Calculated properties

Q: What does rMS-RPBEl give for a neutral hafnium-site vacancy (13-fold site) in Hf5Bi4 [I4/m, No. 87] (27-atom cell, Bi-rich) (remark: doubtful: it includes the strain energy of another functional's geometry)?
A: The energy of formation is 1.32 eV.

Task: estimate the r²SCAN+D3(BJ) result for a neutral barium-site vacancy in BaY2O4 [Fd-3m, No. 227] (28-atom cell, from the pure elements).
Answer: energy of formation 9.42 eV

Task: estimate the HSE06 result for a neutral palladium-site vacancy (13-fold site) in Pd2Sn [P-62m, No. 189] (27-atom cell, Sn-rich) (remark: doubtful: it includes the strain energy of another functional's geometry).
Answer: energy of formation 0.50 eV

Task: estimate the r2SCAN result for a neutral hafnium antisite on the palladium site (site 2 of 4) in Hf2Pd9Bi [P4/mmm, No. 123] (24-atom cell, from the pure elements).
Answer: energy of formation 2.32 eV

Q: What does PBEsol give for a neutral iron antisite on the nickel site (site 1 of 3) in Fe3CoNi8 [Cmmm, No. 65] (24-atom cell, from the pure elements)?
A: The energy of formation is 0.24 eV.

Task: estimate the OFR2 result for a neutral strontium-site vacancy (next to 6 Te) in Sr4SbTe3 [Pm-3m, No. 221] (32-atom cell, from the pure elements).
Answer: energy of formation 5.95 eV

Q: What does r²SCAN+rVV10 give for a neutral calcium antisite on the tin site in Ca3Ni4Sn4 [I-43m, No. 217] (33-atom cell, from the pure elements)?
A: The energy of formation is 1.58 eV.

Task: estimate the HSE06 result for a neutral antimony-site vacancy in RaCdSbF [P4/nmm, No. 129] (32-atom cell, from the pure elements) (remark: doubtful: it includes the strain energy of another functional's geometry).
Answer: energy of formation 1.98 eV

Q: What does HSE06 give for a neutral nickel-site vacancy (14-fold site) in YCo4Ni8 [C2/m, No. 12] (26-atom cell, from the pure elements) (remark: doubtful: it includes the strain energy of another functional's geometry)?
A: The energy of formation is 1.45 eV.

Q: What does PBEsol give for a neutral barium self-interstitial in Ba3YFe2O9 [P-3m1, No. 164] (30-atom cell, from the pure elements) (remark: doubtful)?
A: The energy of formation is 5.48 eV.

Q: What does r2SCAN give for a neutral Si vacancy (site 11 of 14) in SnGeSi14 [P1] (48-atom cell, from the pure elements) (remark: doubtful)?
A: The energy of formation is 3.79 eV.

Q: What does PET-OMat-S+D3(BJ) (machine-learned potential) give for a neutral iodine self-interstitial in BeCu2I4 [I-42m, No. 121] (35-atom cell, from the pure elements)?
A: The energy of formation is 1.63 eV.